Q: What does HSEsol give for chromic sulphate (R3̄, #148) (remark: in its own antiferromagnetic order)?
A: The magnetic moment is 0.0 μB/atom.

Q: What does vdW-DF2 give for molybdenum(III) sulfide (P2₁/m, #11)?
A: The magnetic moment is 0.0 μB/atom.

Task: estimate the r2SCAN+D4 result for ferrosilite (iron(II) metasilicate) (Pbca, #61) (remark: in its own antiferromagnetic order).
Answer: magnetic moment 0.0 μB/atom

Task: estimate the PBE+D3 result for CaC2-type gadolinium dicarbide (remark: in its own antiferromagnetic order).
Answer: magnetic moment 0.0 μB/atom

Q: What does rVV10 give for layered LiO₂V (remark: in its own antiferromagnetic order)?
A: The magnetic moment is 0.0 μB/atom.

Task: estimate the r2SCAN+D4 result for B27 iron monoboride (remark: in its own antiferromagnetic order).
Answer: magnetic moment 0.0 μB/atom
When it is measured, the saturation moment per atom is 0.56 μB (FeB type, bulk magnetic measurements).

Q: What does GGA-PBE give for rock salt gadolinium(III) nitride?
A: The magnetic moment is 3.5 μB/atom.
As measured, it has a saturation moment per atom of 3.5 μB.

Task: estimate the HSE06+D3 result for AlB2-type vanadium diboride (P6/mmm, #191).
Answer: magnetic moment 0.0 μB/atom

Task: estimate the LAK result for hcp cobalt metal.
Answer: magnetic moment 1.8 μB/atom
In experiments on it, the saturation moment per atom is 1.72 μB (from saturation magnetisation).

Q: What does B3LYP give for Ge₃Nb₅ (I4/mcm, #140)?
A: The magnetic moment is 0.0 μB/atom.

Q: What does B3LYP give for KO₆Os₂ (Fd3̄m, #227) (remark: in its own antiferromagnetic order)?
A: The magnetic moment is 0.0 μB/atom.

Q: What does r2SCAN+D4 give for Heusler Co₂GaTi (remark: in its own antiferromagnetic order)?
A: The magnetic moment is 0.0 μB/atom.
In experiments on Co2GaTi (Fm-3m), the saturation moment per atom is 0.188 μB (L2_1).

Task: estimate the r2SCAN-L result for cubic potassium trifluorocobaltate(II) (remark: in its own antiferromagnetic order).
Answer: magnetic moment 0.0 μB/atom

Task: estimate the HSEsol result for filled skutterudite CeFe₄P₁₂ (Im3̄, #204).
Answer: magnetic moment 0.0 μB/atom

Task: estimate the RPBE result for L12 Mn3Ir (Pm-3m).
Answer: magnetic moment 0.4 μB/atom

Task: estimate the GGA-PBE result for rock salt thulium(II) telluride (Fm3̄m, #225) (4f states included as valence states).
Answer: magnetic moment 0.6 μB/atom

Task: estimate the r2SCAN0 result for berthierite (FeS₄Sb₂) (Pnma, #62) (remark: in its own antiferromagnetic order).
Answer: magnetic moment 0.0 μB/atom

Task: estimate the r2SCAN+rVV10 result for thortveitite-type dimanganese diphosphate (C2/m, #12) (remark: in its own antiferromagnetic order).
Answer: magnetic moment 0.0 μB/atom

Task: estimate the r2SCAN+D3 result for Pb₃Sc₅ (P6₃/mcm, #193).
Answer: magnetic moment 0.0 μB/atom

Task: estimate the r2SCAN+rVV10 result for I₅LaO₁₆V (P2₁/c, #14).
Answer: magnetic moment 0.0 μB/atom

Task: estimate the RPBE result for dithorium trisulfide (Pnma, #62).
Answer: magnetic moment 0.0 μB/atom

Task: estimate the vdW-DF-cx result for B20 CoSi (P213).
Answer: magnetic moment 0.0 μB/atom

Task: estimate the r2SCANh result for pyrite-type manganese ditelluride (remark: in its own antiferromagnetic order).
Answer: magnetic moment 0.0 μB/atom

Task: estimate the B3LYP result for corundum-type Co₄Nb₂O₉ (remark: in its own antiferromagnetic order).
Answer: magnetic moment 0.0 μB/atom

Task: estimate the HSE06+D3 result for AlB2-type manganese diboride (P6/mmm, #191) (remark: in its own antiferromagnetic order).
Answer: magnetic moment 0.0 μB/atom
Measurements on it find a saturation moment per atom of 0.19 μB (per Mn atom, corrected for Mn3B4 impurity).

Q: What does PBE0 give for CuSO4 (Pnma) (remark: in its own antiferromagnetic order)?
A: The magnetic moment is 0.0 μB/atom.

Task: estimate the B3LYP result for Mn₃S₁₂Sb₄Sm₂ (C2/m, #12) (remark: in its own antiferromagnetic order; 4f moments left out).
Answer: magnetic moment 0.0 μB/atom

Task: estimate the r2SCAN0 result for half-Heusler IrMnSn (remark: in its own antiferromagnetic order).
Answer: magnetic moment 0.0 μB/atom

Q: What does BLYP give for alpha-Fe2O3 (R-3c) (remark: in its own antiferromagnetic order)?
A: The magnetic moment is 0.0 μB/atom.
When it is measured, the saturation moment per atom is 0.002 μB (α (hematite), in a saturating field, along perpendicular to [111], weak ferromagnetic moment of canted antiferromagnet).

Task: estimate the r²SCAN result for EuIr₂Si₂ (I4/mmm, #139) (remark: in its own antiferromagnetic order).
Answer: magnetic moment 0.0 μB/atom

Q: What does revPBE give for BaEu₂O₅Zn (Pnma, #62)?
A: The magnetic moment is 1.3 μB/atom.

Q: What does r²SCAN give for spinel ZnFe2O4 (Fd-3m) (remark: in its own antiferromagnetic order)?
A: The magnetic moment is 0.0 μB/atom.